Y6Mg23Ga (Fm-3m) by r²SCAN (remark: metallic, and in good metals electrons carry most of the heat) -> electronic thermal conductivity from the Wiedemann–Franz law at room temperature 15 W m⁻¹ K⁻¹, K/μ 1.68, longitudinal sound velocity 5.46 km s⁻¹, S-wave velocity VS 3.14 km s⁻¹, Debye-averaged speed of sound 3.49 km s⁻¹, θ_Debye 358 K, minimum lattice thermal conductivity κ_min 0.78 W m⁻¹ K⁻¹